Computed values

DFT-r2SCAN gives Sc2HfIn (P4/mmm) a density of 6.984 g/cm³, a mean distance to the nearest neighbour of 3.121 Å, a lattice constant a of 3.292 Å, a lattice constant c of 8.408 Å and a mean distance from the Hf site to its 12 nearest neighbours of 3.209 Å.